Simulation summary

crystal  symmetry  system  theory  remark  result  experiment
cubic NiPtGe  F-43m, No. 216  -  DFT-PBEsol  -  calculated band gap 0.00 eV  -
KLiBeTe2  P3m1  -  LDA+U  -  static dielectric constant 9.1  -
orthorhombic TiCuB  Cmcm, No. 63  -  DFT-HSE06  -  density of states within about 0.2 eV of the Fermi level 0.261 states/eV per atom; shear modulus (Hill average) 139.0 GPa; Young's modulus (Hill average) 334.3 GPa; Poisson's ratio (Hill average) 0.203; longitudinal speed of sound in a polycrystal 7.723 km/s; transverse speed of sound in a polycrystal 4.716 km/s  -
lonsdaleite silicon  -  biaxial ε_∥ = +2%, (11-20) plane  DFT-HSE06  -  calculated smallest direct gap 1.562 eV; energy relative to the unstrained cell 11.20 meV/atom; mean in-plane stress, positive in tension 4.350 GPa  unstrained Si (Fd-3m): smallest direct gap = 3.37 eV (0 K, at Gamma point)
orthorhombic Rb3ClIBr  Imm2, No. 44  -  DFT-HSE06  doubtful: it includes the strain energy of another functional's geometry  energy of mixing from Rb3ClBr2 and Rb3ClI2 in the Immm structure 4.959 meV/atom  -
tetragonal Mg2PtPd  P4/mmm, No. 123  -  HSEsol  -  density of states within about 0.2 eV of the Fermi level 0.178 states/eV per atom; mean Fermi velocity 13.34 10⁵ m/s  -
rhombohedral AlV3O6  R3, No. 146  -  DFT-r2SCAN  not the ground state  density 4.747 g/cm³; mean distance to the nearest neighbour 1.925 Å; lattice constant a 4.945 Å; lattice constant c 13.67 Å; mean distance from the Al site to its 6 nearest neighbours 1.922 Å  -
trigonal Ga4AlBAs6  P3m1, No. 156  -  DFT-PBEsol  -  volume 21.2 Å³/atom  -
InTe  Fm-3m  -  PBEsol+SOC  without LO-TO splitting  highest zone-center phonon frequency 89 cm-1  -
orthorhombic RuRhPtAl3  Amm2, No. 38  +3% biaxial strain parallel to (001), zero out-of-plane strain  DFT-HSE06  -  density of states within about 0.2 eV of the Fermi level 0.165 states/eV per atom; energy relative to the unstrained cell 35.25 meV/atom; mean in-plane stress, positive in tension 13.03 GPa  -
tetragonal Sr2Mn2OS2F2  I4/mmm, No. 139  -  DFT-HSE06  -  net magnetic moment 0.00 μB/atom  -
tetragonal Pb4SbBiO  I4mm, No. 107  -  LAK  -  density of states within about 0.2 eV of the Fermi level 0.151 states/eV per atom  -
monoclinic ThSe2Cl2  C2/m, No. 12  biaxial ε_∥ = +3%, (001) plane  HSE06+D3(BJ)  -  calculated smallest direct gap 1.832 eV; energy relative to the unstrained cell 10.58 meV/atom; mean in-plane stress, positive in tension 1.948 GPa  -
tetragonal ZrTaFe2  P4/mmm, No. 123  -  DFT-HSE06  doubtful  formation energy 0.06 eV/atom  -
tetragonal TiNbCN  P4/mmm, No. 123  -  DFT (LDA)  -  volume 10.0 Å³/atom  -
cubic W3P  Pm-3n, No. 223  -  TM  -  volume 14.6 Å³/atom  -
monoclinic ScSbSeTe2  C2/m, No. 12  -  DFT (LDA)  -  hole mass (harmonic mean over directions) 0.384 m_e  -
Au2AsPO8  C2  -  r²SCAN+D3(BJ)-ATM  -  volume 14.3 Å³/atom  -
monoclinic Na3YP2O8  C2/m, No. 12  -  SevenNet-0+D3(BJ) (machine-learned potential)  -  lowest optical phonon at the zone centre (negative if imaginary) 29.20 cm⁻¹  -
trigonal MgCdZnO3  P-3m1, No. 164  [0001] axis strained uniaxially by -3%  DFT-HSE06  -  calculated smallest direct gap 2.825 eV  -
rhombohedral ZrV2N3  R32, No. 155  -  SCAN+rVV10  -  density of states within about 0.4 eV of the Fermi level 0.453 states/eV per atom  -
Cs2AuCl  Cmcm  -  DFT (LDA)  without LO-TO splitting  highest zone-center phonon frequency 154 cm-1  -
trigonal B3P2Bi  P3m1, No. 156  constrained to the B3P2Sb lattice  DFT-PBEsol  -  density of states within about 0.4 eV of the Fermi level 0.096 states/eV per atom  -
hexagonal LuRh3B2  P6/mmm, No. 191  -  SOGGA  -  formation energy -0.74 eV/atom  -